At the HSE level, BiMn7O12 (C2/m, monoclinic) shows a ΔEf of -1.8 eV/atom.
According to r²SCAN, Mn5Sc3Ti4O16 (P2/m, monoclinic) has a ΔEf of -2.9 eV/atom.
At the r²SCAN level, CaGeWO6 (Pna21, orthorhombic) shows a ΔEf of -2.5 eV/atom.
At the r²SCAN level, VW12Pb (I4/mmm, tetragonal) shows a ΔEf of 0.1 eV/atom.